Compound  Space group  Method  m* of holes parallel to the (001) plane [mₑ]  m_h* (∥ c) [mₑ]
CaTaAsO₆  P3̄1c, trigonal  r2SCAN  5.9  6.7